Task: estimate the r2SCAN meta-GGA result for InSb (F-43m) at a substitutional Bi doping level of 4.5×10²⁰ cm⁻³ (Sb-site dopant fraction x = 3.12%) (ordered doping with neutral centers, lattice parameters constrained to undoped r2SCAN+rVV10 values, excluding spin-orbit coupling) (remark: not checked against measurements).
Answer: cell volume times rms matrix element of the dopant potential between conduction states separated by 0.83 Å⁻¹ and lying 0.74 eV from the band edge 17 eV Å³

Q: What does LAK on r²SCAN geometries give for Ce-doped Zn2SnO4 (P4122) with 3.12% of the Zn sites substituted (7.7×10²⁰ cm⁻³) (charge-neutral periodic doping, site bonded to 4 oxygen atoms, cell fixed to the undoped r2SCAN lattice, no spin-orbit interaction) (remark: not checked against measurements; the relaxation didn't fully converge)?
A: The cell volume times rms matrix element of the dopant potential between conduction states separated by 0.63 Å⁻¹ and lying 1.11 eV from the band edge is 44 eV Å³.

Q: What does LAK on r²SCAN geometries give for InAs (F-43m) at a substitutional Sb doping level of 2.8×10²⁰ cm⁻³ (As-site dopant fraction x = 1.56%) (ordered doping with neutral centers, lattice parameters constrained to undoped r2SCAN+rVV10 values, excluding spin-orbit coupling) (remark: not checked against measurements)?
A: The cell volume times rms matrix element of the dopant potential between conduction states separated by 0.45 Å⁻¹ and lying 1.25 eV from the band edge is 53 eV Å³.

Task: estimate the LAK on r²SCAN geometries result for InSb (F-43m) at a substitutional Tl doping level of 4.5×10²⁰ cm⁻³ (In-site dopant fraction x = 3.12%) (ordered doping with neutral centers, lattice parameters constrained to undoped r2SCAN+rVV10 values, excluding spin-orbit coupling) (remark: not checked against measurements).
Answer: cell volume times rms matrix element of the dopant potential between conduction states separated by 0.83 Å⁻¹ and lying 0.74 eV from the band edge 91 eV Å³

Q: What does TASK on r²SCAN+rVV10 geometries give for HfS2 (P-3m1) with 5.56% of the S sites occupied by Cl (1.7×10²¹ cm⁻³) (layered bulk crystal, periodic neutral dopants, pristine r2SCAN+rVV10 cell, no SOC) (remark: not checked against measurements)?
A: The cell volume times rms matrix element of the dopant potential between conduction states separated by 0.76 Å⁻¹ and lying 0.17 eV from the band edge is 18 eV Å³.

Q: What does LAK on r²SCAN+rVV10 geometries give for substitutionally doped 2H-MoS2 (P63/mmc, I on S, site fraction 6.25%, N_I = 2.3×10²¹ cm⁻³) (layered bulk crystal, periodic neutral dopants, pristine r2SCAN+rVV10 cell, no SOC) (remark: not checked against measurements)?
A: The cell volume times rms matrix element of the dopant potential between conduction states separated by 1.14 Å⁻¹ and lying 0.02 eV from the band edge is 42 eV Å³.

Q: What does TASK on r²SCAN geometries give for GaN (P63mc) with Bi on 2.78% of the N sites (1.2×10²¹ cm⁻³) (periodic array of neutral dopants, at the undoped r2SCAN lattice, no spin-orbit coupling) (remark: not checked against measurements)?
A: The cell volume times rms matrix element of the dopant potential between conduction states separated by 0.61 Å⁻¹ and lying 1.21 eV from the band edge is 85 eV Å³.

Task: estimate the LAK on r²SCAN geometries result for Si-doped GaSb (F-43m, 6.25% of Ga sites substituted, 1.1×10²¹ cm⁻³) (ordered doping with neutral centers, lattice parameters constrained to undoped r2SCAN+rVV10 values, excluding spin-orbit coupling) (remark: not checked against measurements).
Answer: cell volume times rms matrix element of the dopant potential between conduction states separated by 1.03 Å⁻¹ and lying 0.17 eV from the band edge 47 eV Å³

Q: What does HSE06 on r²SCAN geometries give for heavily doped InGaZnO4 (R3m) in which 1.4×10²¹ vanadium atoms per cm³ replace 11.1% of the zinc atoms (Ga and Zn ordered into separate layers, periodic impurities in the neutral charge state, lattice vectors from r2SCAN before doping, SOC off) (remark: not checked against measurements)?
A: The cell volume times rms matrix element of the dopant potential between conduction states separated by 0.73 Å⁻¹ and lying 1.51 eV from the band edge is 18 eV Å³.

Task: estimate the LAK on r²SCAN geometries result for α-Ga2O3:Ta (R-3c) with 1.56% of Ga replaced by Ta (6.5 × 10^20 cm^-3) (neutral dopant array, unrelaxed cell (undoped r2SCAN lattice), site symmetry 1, SOC off) (remark: not checked against measurements; another form is close in energy, and other methods may prefer it).
Answer: cell volume times rms matrix element of the dopant potential between conduction states separated by 0.59 Å⁻¹ and lying 1.04 eV from the band edge 31 eV Å³

Q: What does HSE06 on r²SCAN geometries give for α-Ga2O3 (R-3c) with Ti/(Ti+Ga) = 3.12% (1.3×10²¹ cm⁻³) (neutral dopant array, unrelaxed cell (undoped r2SCAN lattice), site symmetry 1, SOC off) (remark: not checked against measurements; another form is close in energy, and other methods may prefer it)?
A: The cell volume times rms matrix element of the dopant potential between conduction states separated by 0.70 Å⁻¹ and lying 1.31 eV from the band edge is 50 eV Å³.

Task: estimate the TASK on r²SCAN geometries result for heavily doped InGaZnO4 (R3m) in which 1.4×10²¹ lanthanum atoms per cm³ replace 11.1% of the gallium atoms (Ga and Zn ordered into separate layers, periodic impurities in the neutral charge state, lattice vectors from r2SCAN before doping, SOC off) (remark: not checked against measurements).
Answer: cell volume times rms matrix element of the dopant potential between conduction states separated by 0.73 Å⁻¹ and lying 1.51 eV from the band edge 60 eV Å³